HSE06 run on CdHgSTe (R3m), Se substituting for Te, substitution level 1/7 finished: calculated widest gap near the Fermi level = 0.275 eV, calculated gap between filled and empty levels = 0.275 eV
PBEsol run on Cs2S3 (Cmc21) finished: energy of formation = -0.9 eV/atom
PBE run on (10-10) TaAl surface (R-3m), 5.1 Å thick film finished: density of states within about 0.2 eV of the Fermi level = 0.812 states/eV per atom
r2SCAN run on tin disulfide (Fd-3m) finished: energy of formation = -0.5 eV/atom; vs measured: SnS2 (berndtite, P-3m1): formation enthalpy -153.6 kJ/mol (298 K)
r2SCAN run on Cd2HgS2Se (P3m1), neutral H interstitial, cell size N_atoms = 24 finished: calculated widest gap near the Fermi level = 0.538 eV, calculated gap between filled and empty levels = 0.000 eV
PBE run on lithium zinc antimonide (Cmc2_1), In substituting for Zn, substitution level 1/8 (remark: doubtful: it includes the strain energy of another functional's geometry) finished: substitution energy = 0.6 eV
LDA run on Cd3ZnS4 (P-43m) finished: lattice constant a = 5.656 Å
PBE run on L11 NiCu (R-3m) finished: net moment = 0.1 μB/atom
HSE06 run on Pb3BrCl5, sheet finished: electron affinity = 4.0 eV
PBE run on InGa4As5 (Imm2), (100) surface, 4.1 Å film finished: mean distance to the nearest neighbour = 2.454 Å, distance between the film's outermost nuclei = 2.795 Å, shortest distance between two atoms = 2.429 Å
r2SCAN run on 4H-Ge (P63/mmc), In substituting for Ge (site 1 of 2), 3.12% In finished: lattice constant a = 4.018 Å, lattice constant c = 13.24 Å, mean distance from the doped site to its 4 nearest neighbours = 2.559 Å, change in volume per atom = 1.456 %
PBE run on Ba2SrTi3O9 (P3m1) finished: density = 5.503 g/cm³, mean distance to the nearest neighbour = 2.059 Å, lattice constant a = 5.687 Å, lattice constant c = 7.002 Å, mean distance from Ba to its 12 nearest neighbours = 2.857 Å, mean distance from Sr to its 12 nearest neighbours = 2.839 Å